Simulation summary

* α-alumina (R3̄c), carbon atom occupying an oxygen lattice site (C_O), μ_tot(q = -1) = 1 μB, μ_tot(q = -2) = 0 μB, q = -1 in a metastable atomic configuration: r2SCAN meta-GGA (remark: this method missed its lab check) E(2-/1-) - E_VBM 3.52 eV, E_CBM - E(2-/1-) 3.63 eV
* gas-phase protolysis Co(tmeda)Cl2 + CH3CH(CH3)OH → Co(CH3CH(CH3)O)(tmeda)Cl + HCl, tmeda: tetramethylethylenediamine: collision-limit rate theory on PBE0-D3(BJ)//ωB97X-D3(BJ) (remark: the same calculation in ωB97M-V missed its lab check on rates; no saddle was found, and the real rate may be far lower) upper-bound log₁₀[k_∞(100 °C)/(cm³ molec⁻¹ s⁻¹)] -24.3, upper-bound log₁₀[k_∞(200 °C)/(cm³ molec⁻¹ s⁻¹)] -21.6, upper-bound log₁₀[k_∞(300 °C)/(cm³ molec⁻¹ s⁻¹)] -19.8, upper-bound log₁₀[k_∞(400 °C)/(cm³ molec⁻¹ s⁻¹)] -18.6
* zircon-type ZrSiO₄, complex formed by an oxygen vacancy defect and an interstitial hydrogen atom (Vac_O–Hᵢ), charge -2, spin 1/2, about C1 symmetry, nucleus: O with 1 Si at 1.62 Å and 2 Zr at 2.10 to 2.29 Å, 2.29 Å from the atom with the most spin: DD-PBE0 on HSE06 geometries ¹⁷O isotropic hyperfine coupling constant -3.97 MHz, electron–nuclear dipolar coupling constant T for ¹⁷O (A∥ = A_iso + 2T) -3.37 MHz, ¹⁷O C_Q -3.22 MHz, spin density integrated over the atom's Voronoi cell 0.034 electrons
* bare Re(0001), ordered monolayer of the thiol C18H38S (R-SH → RS* + ½ H2, R = octadecyl): rev-vdW-DF2 (remark: this kind of calculation missed its lab check) grafting density σ with minimum energy per molecule (σ = 3.81, 4.36 or 5.08) 4.36 molecules/nm²